Simulation summary

## β-Ga2O3 (C2/m), Cl on O's site next to Fe on Ga's site, charge +1, spin 5/2, on the O site with 3 Ga at a mean 1.91 Å and the Ga site with 6 O at a mean 2.00 Å, about C1 symmetry, nucleus: O with 3 Ga at 1.88 to 2.09 Å and 1 Fe at 2.06 Å, 2.06 Å from the atom with the most spin
HSE06 results
net p spin on the atom (in its PAW sphere): 0.073 electrons

## amorphous In-Zn-O with In:Zn = 5:1, In atom (bonded to 6 O; 3.99 Å from the defect) at an O vacancy holding one H (charge -1; as H on metal; the missing O was bonded to 4 In; nearest metals In at 1.9 Å, In at 2.0 Å, In at 2.3 Å, In at 2.9 Å and Zn at 3.7 Å)
r2SCAN results
remark: not checked against measurements; a learned potential made the glass; it may ionize in a larger cell; metals trap two of the electrons, and in HSE06 such forms are almost never as stable as charge +1; without the cell's charged background, about 0.2 eV higher per unit of positive charge; with the core hole its sign may differ
initial-state In 1s binding-energy shift (relative to its element's mean in the defect-free film): -0.71 eV
initial-state In 1s binding-energy shift (relative to the same atom without the defect): -0.09 eV